Within GGA-PBEsol, TiNbMo2O6 in R3 is found to have a net moment of 0.07 μB/atom.
Within AK13, AsOF in P2_1 (+1% equibiaxial strain in (010), other strain components zero) is found to have a hole mass (harmonic mean over directions) of 2.165 m_e.